Task: estimate the PBEsol result for Nb5CuO6 (Cm) (close pair).
Answer: density of electronic states g(E) within roughly 0.4 eV on either side of the Fermi level 0.344 states/eV per atom and pairwise interaction energy ΔE_int (positive = repulsive) -0.238 eV

Task: estimate the HSE06 result for tetragonal Mg2Ir5AlB2 (P4/mbm).
Answer: density of electronic states g(E) within roughly 0.4 eV on either side of the Fermi level 0.199 states/eV per atom

Task: estimate the r2SCAN result for the point defect Sc_{W}× in tetragonal Sc4WRu5 (P4/mmm) (simulation box of 40 atoms).
Answer: density of electronic states g(E) within roughly 0.4 eV on either side of the Fermi level 0.569 states/eV per atom

Task: estimate the LDA result for the point defect Si_{Ge} in L12 Ni3Ge (1 of 8 replaced).
Answer: density of electronic states g(E) within roughly 0.4 eV on either side of the Fermi level 0.685 states/eV per atom